When monoclinic Tb2TmNbO7 in Cm is calculated with DFT-PBE, the formation energy is -3.3 eV/atom.